Simulation summary

Task: estimate the PBE+D3 result for the (010) surface of SiGe2N4 (P21/m) (7.6 Å film) (remark: doubtful: it includes the strain energy of another functional's geometry).
Answer: surface energy σ 2.4 J m⁻²